We ran r2SCAN+rVV10 on the etch step (*N)2SiF2 + HF(g) → (*N)SiF3 + *NH (HF breaking the Si-N back bond, with a neighbouring group of the surface as the proton's relay; once the site has reacted with 1 HF) on (10-10) surface of β-Si3N4 terminated by NH2 (4.5 nm⁻²) and NH (4.5 nm⁻²) (1.32 nm² supercell) and found that its E_HOMO − E_vac of the slab before reaction is -4.94 eV, its lowest unoccupied orbital energy of the initial slab on the absolute vacuum scale is -0.83 eV and its dipole change Δμ per cell along the outward surface normal (adsorbed-product state minus starting surface) is 0.05 e Å.
When the etch step (*Ge)GeH3 → *GeH + GeH2(g) (GeH2 leaving; once the site has reacted with 2 H2) on (100) surface of Si0.5Ge0.5 in the 2×1 reconstruction with one H at each end of every dimer (1.22 nm² supercell) is calculated with r2SCAN+rVV10 (remark: its k-points omit Γ, so the gap may be too wide; one random arrangement of the alloy), the E_HOMO − E_vac of the slab before reaction is -5.10 eV and the lowest unoccupied orbital energy of the initial slab on the absolute vacuum scale is -3.30 eV.
When the etch step (*Ge)2(*GeBr)GeBr + H2O(g) + H2O(g) → (*Ge)2(*GeBr)Ge(OH) + HBr(g) + H2O(g) (H2O replacing Br, with a second H2O as the proton's relay) on (2×1)-reconstructed Ge(100) surface with each dimer atom capped by a single Br (1.28 nm² supercell) is calculated with r2SCAN+rVV10 (remark: its k-points omit Γ, so the gap may be too wide), the E_HOMO − E_vac of the slab before reaction is -6.04 eV, the lowest unoccupied orbital energy of the initial slab on the absolute vacuum scale is -4.78 eV, the highest occupied energy level of the slab relative to vacuum after the reaction step and removal of any gaseous product is -5.97 eV and the E_LUMO of the reacted slab (E_vac = 0, any gas product removed) is -4.69 eV.
We ran r2SCAN+rVV10 on the etch step (*O)3SiF + HF(g) → (*O)2SiF2 + *OH (HF breaking the Si-O back bond; once the site has reacted with 1 HF) on bare siloxane-reconstructed α-quartz SiO2(0001) (1.44 nm² supercell) (remark: one edge is a state of the slab's back) and found that its E_HOMO − E_vac of the slab before reaction is -8.63 eV and its lowest unoccupied orbital energy of the initial slab on the absolute vacuum scale is -2.39 eV.
When the reaction O-H* + AlMeCl2 → O-AlCl2* + CH4 (first ligand exchange) on α-Al2O3(0001) hydroxylated to 15.3 bridging OH/nm² (1.37 nm² surface cell) is calculated with r2SCAN+rVV10, the highest occupied level of the slab relative to the vacuum level after the reaction and removal of any gaseous product is -6.90 eV, the post-reaction slab LUMO (vs. vacuum, any volatile product removed) is -1.67 eV and the shift in the cell's dipole toward the vacuum after the step and purge of any gaseous product, referenced to the pre-step surface is -1.15 e Å.
We ran r2SCAN+rVV10 on the reaction Zn(C2H5)2(g) → ZnC2H5* + C2H5* (dissociative adsorption; ZnC2H5 goes to the Al adatom and C2H5 to the Al rest atom) at an adatom and the nearest rest atom (bare Al and bare Al) on clean AlN(0001)-2×2 with Al adatoms (1.00 nm² cell) (remark: its k-points omit Γ, so the gap may be too wide) and found that its E_HOMO − E_vac of the slab before the reaction step is -4.51 eV and its position of the initial slab's lowest empty electronic state relative to E_vac is -3.00 eV.
We ran r2SCAN+rVV10 on the etch step (*Si)(*SiF)2SiF + H(g) → Si-H-Si, with the radical bridging the two atoms whose bond has parted (H• breaking the Si-Si chain bond) on Si(110), with one F on each top Si atom (1.25 nm² cell) (remark: its k-points omit Γ, so the gap may be too wide) and found that its E_HOMO − E_vac of the slab before reaction is -7.02 eV, its lowest unoccupied orbital energy of the initial slab on the absolute vacuum scale is -5.02 eV, its highest occupied energy level of the slab relative to vacuum after the reaction step and removal of any gaseous product is -5.21 eV and its E_LUMO of the reacted slab (E_vac = 0, any gas product removed) is -4.98 eV.
We ran r2SCAN+rVV10 on the reaction Si-H* + InMe3 → Si-InMe2* + CH4 (ligand exchange on a hydrogen-ended surface) on 4H-SiC(0001), with one H on each top Si atom (0.98 nm² surface cell) (remark: on the hexagonally stacked one of this polytype's two terraces) and found that its highest occupied level of the slab relative to the vacuum level after the reaction and removal of any gaseous product is -5.97 eV, its post-reaction slab LUMO (vs. vacuum, any volatile product removed) is -3.19 eV and its shift in the cell's dipole toward the vacuum after the step and purge of any gaseous product, referenced to the pre-step surface is 0.06 e Å.